Computed values

r2SCAN run on nowackiite (Cu6Zn3As4S12) finished: first-step gravimetric O2 capacity = 0.6 %